DFT results

crystal; symmetry; case; method; remark; result
CdZnO2; Cm; Mn substituting for Zn, under +3% of biaxial strain in the (10-10) plane (on the ordered crystal's own axes), 25% Mn; PBE; doubtful: the moment doesn't fit the electron count, so bands are partly filled on this k-mesh; "total spin moment per cell 4.761 μ_B; maximum spin magnetic moment on a single atom 3.683 μ_B"
CaHfO2F2; R3m, rhombohedral; -; SevenNet-l3i5 (machine-learned potential); -; "Hill shear modulus 55.57 GPa; Young's modulus (Voigt–Reuss–Hill average) 145.0 GPa; C11 209.8 GPa; C12 108.0 GPa; C13 83.07 GPa; C33 162.7 GPa"
LaIr3; C2/m, monoclinic; C_i^{×} center, 36-site supercell, μ_Ir at the Ir-rich limit; PET-MAD-S 1.6 (machine-learned potential); -; formation enthalpy 1.21 eV
NbSSe; R3m, rhombohedral; -; PBE+D2; -; "DOS within ~0.2 eV of EF 0.884 states/eV per atom; ⟨vF⟩ 2.326 10⁵ m/s"
Ni2Al5; C2/m, monoclinic; V_Al^{×} center (next to 8 Al and 5 Ni), 28-site supercell, μ_Ni at the Ni-rich limit; PBEsol; -; formation enthalpy 0.38 eV
ordered GaTe0.5Se0.5; P-3m1, trigonal; -; PBE+D3(BJ); -; V/N 27.2 Å^3/atom
ordered SrZr0.5Ti0.5O3(100); I4/m, tetragonal; thickness t = 11.2 Å; LDA+U; -; calculated band gap Eg 3.26 eV
ordered In0.25Al0.75N(010); Cm, monoclinic; thickness t = 6.4 Å; PBEsol; -; surface energy σ 1.95 J/m²